First-principles data

r2SCAN on HSE06 geometries run on ferroelectric orthorhombic HfO2, Si_Hf-Zr_Hf complex, charge -1, spin 1/2, about C1 symmetry, nucleus: O with 3 Hf at 2.08 to 2.14 Å, 2.61 Å from the atom with the most spin (remark: the electron may be partly the host's own; in a test radical the isotropic part was over 25% off the all-electron value) finished: ¹⁷O hyperfine coupling (Axx + Ayy + Azz)/3 = -51.6 MHz, A_dip(¹⁷O) (A∥ = A_iso + 2A_dip) = -4.95 MHz
HSE06 run on alpha-Al2O3, Se_O defect, charge +1, spin 1/2, about C2 symmetry, nucleus: O with 4 Al at 1.89 to 2.05 Å, 2.72 Å from the atom with the most spin, mean of 2 alike (remark: this charge is never the stable one) finished: ¹⁷O hyperfine coupling (Axx + Ayy + Azz)/3 = -33.6 MHz, A_dip(¹⁷O) (A∥ = A_iso + 2A_dip) = -13.1 MHz, ¹⁷O quadrupolar coupling constant CQ = 2.06 MHz, nuclear quadrupole coupling asymmetry η = 0.68, spin density integrated over the atom's Voronoi cell = 0.082 electrons, s contribution to the site's PAW-sphere spin magnetisation = 0.004 electrons